At the PBEsol on HSE06 geometries level, the V_C-Ge_Si complex in 4H-carborundum (P63mc, #186) (4H polytype, charge +1, spin 1/2, on the hexagonal site of Si and the quasi-cubic site of C, about Cs symmetry, nucleus: C with 4 Si at 1.86 to 1.89 Å, 1.86 Å from the atom with the most spin, mean of 2 alike) shows a carbon-13 contact hyperfine coupling of 12.8 MHz, an anisotropic ¹³C HFC A_aniso (A∥ = A_iso + 2A_aniso) of 2.28 MHz and a net spin within the atom's Voronoi cell of 0.025 electrons.